compound  symmetry  system  functional  result
Ge5As4  C2/m  In on Ge's site  r²SCAN, against HSE06's band edges  defect's donor level, below the conduction-band bottom 1.87 eV; In's acceptor level above the valence-band top 0.47 eV; defect's deepest level, from the nearer band edge 0.47 eV
PbZrI6  P-31c  interstitial H  r²SCAN+rVV10, against HSE06's band edges  defect's donor level, below the conduction-band bottom 1.14 eV; defect's acceptor level, above the valence-band top 1.44 eV; defect's deepest level, from the nearer band edge 1.14 eV
tetragonal Cu3 P1 S4  I-42m, tetragonal  interstitial hydrogen (Hᵢ)  r²SCAN+rVV10, against HSE06's band edges  defect's donor level, below the conduction-band bottom 1.17 eV; defect's acceptor level, above the valence-band top 0.96 eV; defect's deepest level, from the nearer band edge 0.96 eV
kesterite-type Cu₂ZnGeSe₄  -  interstitial hydrogen (Hᵢ)  r²SCAN+rVV10, against HSE06's band edges  defect's donor level, below the conduction-band bottom 0.36 eV; defect's acceptor level, above the valence-band top 0.73 eV; defect's deepest level, from the nearer band edge 0.36 eV; formation energy of interstitial H⁺ at the valence-band top 1.27 eV
tetragonal As1 Co2 Hf2 Sb1  I-42d, tetragonal  iron atom occupying a cobalt lattice site (FeCo)  r²SCAN, against HSE06's band edges  defect's donor level, below the conduction-band bottom 1.08 eV; defect's acceptor level, above the valence-band top 0.54 eV; defect's deepest level, from the nearer band edge 0.54 eV; peak energy of the acceptor's emission 0.92 eV; defect's classical barrier to capture 1.62 eV
monoclinic Be7 Hg1 Te8  Cm, monoclinic  interstitial hydrogen (Hᵢ)  r²SCAN+rVV10, against HSE06's band edges  defect's donor level, below the conduction-band bottom 1.68 eV; defect's acceptor level, above the valence-band top 0.42 eV; defect's deepest level, from the nearer band edge 0.42 eV; formation energy of interstitial H⁺ at the valence-band top 1.61 eV
monoclinic O4 P1 Y1  P2₁/c, monoclinic  nitrogen atom occupying an oxygen lattice site (NO)  r²SCAN, against HSE06's band edges  defect's donor level, below the conduction-band bottom 5.88 eV; defect's deepest level, from the nearer band edge 2.77 eV; defect's acceptor level, above the valence-band top 2.77 eV; defect's classical barrier to capture 2.07 eV; peak energy of the acceptor's emission 3.43 eV
LiCuZnTe2  P3m1  interstitial H  r²SCAN+rVV10, against HSE06's band edges  defect's donor level, below the conduction-band bottom 1.25 eV; defect's acceptor level, above the valence-band top 0.40 eV; defect's deepest level, from the nearer band edge 0.40 eV; formation energy of interstitial H⁺ at the valence-band top 1.54 eV